Calculated properties

Formula & Space group & Functional & Remark & Average volume per atom [A^3/atom] \\
\hline
face-centered cubic actinium & - & PBEsol & - & 42 \\
Ag4InSb2Sn & No. 25 & OFR2 & - & 22 \\
CoMo2V3 & No. 166 & r2SCAN+rVV10 & - & 13 \\
Rh2ScTe2Y & No. 115 & AM05 & - & 21 \\
Fe2Mn2Pd3 & No. 44 & r²SCAN & doubtful: it relaxed to a cell whose proportions differ from the given one's by over 8% & 14 \\
Ca2Au2PSb & P3m1 & PBEsol & - & 22 \\
CuNbSe2 & No. 186 & r²SCAN & - & 19 \\
SrNiS2O & Cmcm & PET-MAD-S 1.6 (machine-learned potential) & - & 17 \\